ZnRu<sub>2</sub>Nb in Fm-3m, #225, external pressure of 10 GPa by GGA-PBEsol (remark: without LO-TO splitting) -> highest zone-center phonon 226 cm-1
Hg<sub>4</sub>Be<sub>2</sub>TeSe<sub>5</sub> in Cm, #8, (001) biaxial strain, ε = -1.5% by HSE (remark: without LO-TO splitting) -> highest zone-center phonon 508 cm-1